Within r2SCAN+rVV10, the reaction [CH3S]* + MoO2Cl2 → Cl* + [CH3S]MoO2Cl at a full inhibitor layer of methanethiol (bound by MeSH + OH* → CH3S* + H2O; 4.5 per nm²), less one molecule per cell, on amorphous Al2O3 with 7.2 OH per nm² (1.11 nm² cell) (remark: one patch of a glass that a learned potential made; the slab has a lower form) is found to have a partial charge of the reacting Al atom at the transition state from Bader analysis of 2.55 e, a partial charge of the reacting S atom at the transition state from Bader analysis of -0.64 e, a partial charge of the reacting Mo atom at the transition state from Bader analysis of 2.41 e and a partial charge of the reacting Cl atom at the transition state from Bader analysis of -0.67 e.